DFT results

* TaSn₃Se₈ (P2/m), (010) in-plane biaxial strain of -1%: LDA density of states N(E) averaged over approximately EF ± 0.4 eV 0.239 states/eV per atom